## antipolar orthorhombic (Pbca) HfO2 with Mg on 3.12% of the cation sites and compensating vacancies on 1.56% of the O sites, clamped to the polar phase's (111) plane at -3% biaxial strain, in its own lowest orientation, one quasi-random Hf31MgO63 cell
HSE06 on r²SCAN+rVV10 geometries results
remark: not checked against measurements
relative energy with respect to the ferroelectric Pca2_1 film: -22.1 meV per formula unit

## P42/nmc tetragonal ZrO₂, Ba on 3.12% of cation sites, compensating O vacancies on 1.56% of O sites, epitaxially strained to the (111) plane of the polar phase at -3% biaxial strain, in its own lowest-energy orientation, single Zr₃₁BaO₆₃ SQS
DFT (PBEsol) results
remark: the same calculation in r2SCAN+rVV10 missed its lab check; the tetragonal cell is distorted, and is tetragonal only on average
relative energy with respect to the ferroelectric Pca2_1 film: -45.5 meV per formula unit

## antipolar Pbca phase of Hf₀.₅Zr₀.₅O₂ with 6.25% Ce substitution on the cation sublattice, epitaxially strained to the (001) plane of the polar phase at -3% biaxial strain, in its own lowest-energy orientation, single Hf₁₅Zr₁₅Ce₂O₆₄ SQS
DFT (PBEsol) results
remark: not checked against measurements
relative energy with respect to the ferroelectric Pca2_1 film: -80.3 meV per formula unit

## antipolar o-phase of Hf₀.₅Zr₀.₅O₂ with space group P 2_1/b 2_1/c 2_1/a (Pbca), epitaxially strained to the (111) plane of the polar phase at -1% biaxial strain, in its own lowest-energy orientation, single Hf₁₆Zr₁₆O₆₄ SQS
DFT (PBEsol) results
remark: not checked against measurements
relative energy with respect to the ferroelectric Pca2_1 film: -16.7 meV per formula unit

## polar orthorhombic (Pca21) ZrO2 with Si on 6.25% of the cation sites, clamped to the polar phase's (111) plane at 0% biaxial strain, in its own lowest orientation, one quasi-random Zr30Si2O64 cell
r²SCAN+rVV10 results
remark: not checked against measurements
relative energy with respect to the ferroelectric Pca2_1 film: 0.0 meV per formula unit

## HfO₂, polar orthorhombic phase (Pca21), pinned to the (101) surface mesh of the polar phase at -1% biaxial strain, own lowest-energy film orientation
r²SCAN+rVV10 results
remark: not checked against measurements
relative energy with respect to the ferroelectric Pca2_1 film: 0.0 meV per formula unit

## Hf₀.₅Zr₀.₅O₂:Mg (Pca2₁, 3.12% cation-site substitution, 1.56% of O sites vacant for charge balance), epitaxially strained to the (111) plane of the polar phase at 0% biaxial strain, in its own lowest-energy orientation, single Zr₁₆Hf₁₅MgO₆₃ SQS
r2SCAN meta-GGA results
remark: not checked against measurements
relative energy with respect to the ferroelectric Pca2_1 film: 0.0 meV per formula unit

## monoclinic polymorph of ZrO₂ (space group P21/c), pinned to the (001) surface mesh of the polar phase at -3% biaxial strain, own lowest-energy film orientation
r2SCAN meta-GGA results
remark: not checked against measurements
relative energy with respect to the ferroelectric Pca2_1 film: -43.0 meV per formula unit

## HfO₂:Ba (Pca2₁, 3.12% cation-site substitution, 1.56% of O sites vacant for charge balance), epitaxially strained to the (111) plane of the polar phase at -2% biaxial strain, in its own lowest-energy orientation, single Hf₃₁BaO₆₃ SQS
DFT (PBEsol) results
remark: not checked against measurements
relative energy with respect to the ferroelectric Pca2_1 film: 0.0 meV per formula unit

## tetragonal (P42/nmc) HfO2 with Ce on 6.25% of the cation sites, clamped to the polar phase's (001) plane at -2% biaxial strain, in its own lowest orientation, one quasi-random Hf30Ce2O64 cell
HSE06 on r²SCAN+rVV10 geometries results
remark: the same calculation in r2SCAN+rVV10 missed its lab check
relative energy with respect to the ferroelectric Pca2_1 film: 47.3 meV per formula unit

## titanium-doped Hf₀.₅Zr₀.₅O₂ in the polar Pca2_1 phase, Ti on 6.25% of cation sites, epitaxially strained to the (001) plane of the polar phase at +1% biaxial strain, in its own lowest-energy orientation, single Hf₁₅Zr₁₅Ti₂O₆₄ SQS
r²SCAN+rVV10 results
remark: not checked against measurements
relative energy with respect to the ferroelectric Pca2_1 film: -4.6 meV per formula unit

## titanium-doped ZrO₂, monoclinic P21/c polymorph, 6.25% cation-site doping, epitaxially strained to the (001) plane of the polar phase at -1% biaxial strain, in its own lowest-energy orientation, single Zr₃₀Ti₂O₆₄ SQS
HSE06 on r²SCAN+rVV10 geometries results
remark: not checked against measurements
relative energy with respect to the ferroelectric Pca2_1 film: -53.4 meV per formula unit

## Hf₀.₅Zr₀.₅O₂:Ga (Pca2₁, 6.25% cation-site substitution, 1.56% of O sites vacant for charge balance), epitaxially strained to the (001) plane of the polar phase at -1% biaxial strain, in its own lowest-energy orientation, single Hf₁₅Zr₁₅Ga₂O₆₃ SQS
r²SCAN+rVV10 results
remark: not checked against measurements
relative energy with respect to the ferroelectric Pca2_1 film: 0.0 meV per formula unit

## Hf₀.₅Zr₀.₅O₂ in the tetragonal P42/nmc phase with 6.25% germanium substitution on the cation sublattice, epitaxially strained to the (001) plane of the polar phase at +1% biaxial strain, in its own lowest-energy orientation, single Hf₁₅Zr₁₅Ge₂O₆₄ SQS
r²SCAN+rVV10 results
remark: this method missed its lab check; the tetragonal cell is distorted, and is tetragonal only on average
relative energy with respect to the ferroelectric Pca2_1 film: 0.6 meV per formula unit

## P21/c monoclinic phase of ZrO₂ with Sc dopants at 6.25% of cation sites and charge-neutralizing O vacancies at 1.56% of sites, epitaxially strained to the (111) plane of the polar phase at +3% biaxial strain, in its own lowest-energy orientation, single Zr₃₀Sc₂O₆₃ SQS
r2SCAN meta-GGA results
remark: not checked against measurements; the polar phase is strongly distorted
relative energy with respect to the ferroelectric Pca2_1 film: -38.7 meV per formula unit

## Al:ZrO₂ in the antipolar Pbca phase, 6.25 cation% Al, with compensating V_O on 1.56% of O sites, epitaxially strained to the (111) plane of the polar phase at -1% biaxial strain, in its own lowest-energy orientation, single Zr₃₀Al₂O₆₃ SQS
r2SCAN meta-GGA results
remark: not checked against measurements; the polar phase is strongly distorted
relative energy with respect to the ferroelectric Pca2_1 film: 6.5 meV per formula unit

## ZrO₂:Gd (Pca2₁, 6.25% cation-site substitution, 1.56% of O sites vacant for charge balance), epitaxially strained to the (001) plane of the polar phase at -1% biaxial strain, in its own lowest-energy orientation, single Zr₃₀Gd₂O₆₃ SQS
HSE06 on r²SCAN+rVV10 geometries results
remark: not checked against measurements
relative energy with respect to the ferroelectric Pca2_1 film: 0.0 meV per formula unit

## antipolar orthorhombic (Pbca) ZrO2 with Y on 6.25% of the cation sites and compensating vacancies on 1.56% of the O sites, clamped to the polar phase's (001) plane at -2% biaxial strain, in its own lowest orientation, one quasi-random Zr30Y2O63 cell
r²SCAN+rVV10 results
remark: not checked against measurements
relative energy with respect to the ferroelectric Pca2_1 film: -39.2 meV per formula unit

## germanium-doped ZrO₂, monoclinic P21/c polymorph, 6.25% cation-site doping, epitaxially strained to the (001) plane of the polar phase at -1% biaxial strain, in its own lowest-energy orientation, single Zr₃₀Ge₂O₆₄ SQS
DFT (PBEsol) results
remark: not checked against measurements
relative energy with respect to the ferroelectric Pca2_1 film: -37.1 meV per formula unit

## Sr:HfO₂ in the antipolar Pbca phase, 3.12 cation% Sr, with compensating V_O on 1.56% of O sites, epitaxially strained to the (111) plane of the polar phase at -2% biaxial strain, in its own lowest-energy orientation, single Hf₃₁SrO₆₃ SQS
DFT-LDA results
remark: not checked against measurements
relative energy with respect to the ferroelectric Pca2_1 film: -25.7 meV per formula unit

## P21/c monoclinic phase of Hf₀.₅Zr₀.₅O₂ with Sc dopants at 6.25% of cation sites and charge-neutralizing O vacancies at 1.56% of sites, epitaxially strained to the (001) plane of the polar phase at 0% biaxial strain, in its own lowest-energy orientation, single Hf₁₅Zr₁₅Sc₂O₆₃ SQS
HSE06 on r²SCAN+rVV10 geometries results
remark: not checked against measurements
relative energy with respect to the ferroelectric Pca2_1 film: -54.6 meV per formula unit

## antipolar orthorhombic (Pbca) Hf0.5Zr0.5O2 with Al on 6.25% of the cation sites and compensating vacancies on 1.56% of the O sites, clamped to the polar phase's (111) plane at -1% biaxial strain, in its own lowest orientation, one quasi-random Hf15Zr15Al2O63 cell
HSE06 on r²SCAN+rVV10 geometries results
remark: not checked against measurements
relative energy with respect to the ferroelectric Pca2_1 film: 8.6 meV per formula unit

## ZrO₂ in the tetragonal P42/nmc phase with 6.25% cerium substitution on the cation sublattice, epitaxially strained to the (001) plane of the polar phase at 0% biaxial strain, in its own lowest-energy orientation, single Zr₃₀Ce₂O₆₄ SQS
DFT-LDA results
remark: the same calculation in r2SCAN+rVV10 missed its lab check
relative energy with respect to the ferroelectric Pca2_1 film: 9.4 meV per formula unit

## P42/nmc tetragonal Hf₀.₅Zr₀.₅O₂, Y on 6.25% of cation sites, compensating O vacancies on 1.56% of O sites, epitaxially strained to the (001) plane of the polar phase at 0% biaxial strain, in its own lowest-energy orientation, single Hf₁₅Zr₁₅Y₂O₆₃ SQS
r2SCAN meta-GGA results
remark: the same calculation in r2SCAN+rVV10 missed its lab check; the tetragonal cell is distorted, and is tetragonal only on average
relative energy with respect to the ferroelectric Pca2_1 film: 29.3 meV per formula unit

## polar orthorhombic (Pca21) ZrO2 with Mg on 3.12% of the cation sites and compensating vacancies on 1.56% of the O sites, clamped to the polar phase's (111) plane at -3% biaxial strain, in its own lowest orientation, one quasi-random Zr31MgO63 cell
r2SCAN meta-GGA results
remark: not checked against measurements
relative energy with respect to the ferroelectric Pca2_1 film: 0.0 meV per formula unit